First-principles data

Pb4Nb2O9 (space group P6_3/m, #176) was studied in HSE06, where its calculated bandgap energy equals 3.82 eV. Sr2IrPt3In4 (space group P-4m2) (at 1.5 GPa) was studied in LDA, where its calculated bandgap energy equals 0.00 eV. Within MN12-SX, CsKBa2Sb2 (space group P-6m2) is found to have a calculated bandgap energy of 0.96 eV. Within HSE12, Sr2Ag2PSb (space group P-6m2, #187) (remark: doubtful) is found to have a calculated bandgap energy of 0.46 eV. AlGaNAs (space group Pmm2) (Pmm2 order with 67% unlike pairs) was studied in HSE06, where its calculated bandgap energy equals 0.00 eV. Within r2SCAN, permingeatite (Cu3SbSe4) (-0.75% biaxial strain in the (110) plane) is found to have a calculated bandgap energy of 0.00 eV. Measurements on unstrained Cu3SbSe4 (I-42m) find a band gap of 0.31 eV (298 K). In2SnS (space group Pmm2, #25) was studied in r2SCAN, where its calculated bandgap energy equals 0.00 eV. MgLa2Co2 (space group Cmmm) (no spin) was studied in optB88-vdW, where its calculated bandgap energy equals 0.00 eV.